sodium cyanate (NaOCN) [Cm, #8], no spin / r2SCAN meta-GGA / formation energy per atom: -1.05 eV atom⁻¹
YTa2N4 [Cmcm, #63] / r2SCAN meta-GGA / elastic shear modulus: 165 GPa / Young's modulus (Y): 410 GPa
La4ZnSe3 [I4/mmm, #139] / r2SCAN+rVV10 / atomic volume: 28.6 A^3/atom
TaCoB [Pmmn, #59], compare: elements / RPBE / volume V from the Hammer–Hansen–Nørskov functional (RPBE): 11.15 A^3/atom / formation energy computed using the RPBE functional: -0.604 eV atom⁻¹ / maximum atomic moment m_max at the RPBE level: 0.66 μ_B
beta-magnesium molybdate / r2SCAN meta-GGA / STH level depth: 2.33 eV / hole self-trapping energy: 0.752 eV
Pt2Ge [I4/mmm, #139] / r2SCAN meta-GGA / atomic volume: 16.6 A^3/atom
Y4Pt3Si [Pm, #6] / r2SCAN meta-GGA / atomic volume: 22.3 A^3/atom
RbAg2In3 [Cmcm] / r2SCAN meta-GGA / K0: 41 GPa
InGeSe3 [P-31m] / HSE06 with spin-orbit coupling / difference between the direct and fundamental band gaps (HSE06+SOC): 0.33 eV / HSE06 energy gap without minus with spin-orbit interaction: 0.02 eV
CdSiN2(101) surface [I-42d, #122] / r2SCAN+rVV10 / surface energy per unit area: 2.29 J m⁻²
ZrNiAl-type YPdAl / r2SCAN meta-GGA / net magnetization: 0.00 μB/atom
BaCoN [Pnma, #62] / r2SCAN meta-GGA / site magnetic moment (max.): 1.54 μ_B / net magnetization: 0.00 T